Computed values

According to RPA@r²SCAN, ruthenium monoboride (Immm) has a total-energy difference E − E_P-6m2 of 14.52 meV per atom. At the PET-MAD-S 1.6 (machine-learned potential) level, ZnMgO2 (P3m1) shows a total-energy difference E − E_P-6m2 of 1.11 meV per atom. At the SCAN level, HfSe (F-43m) (remark: doubtful: it includes the strain energy of another functional's geometry) shows a total-energy difference E − E_P-6m2 of 882.3 meV per atom.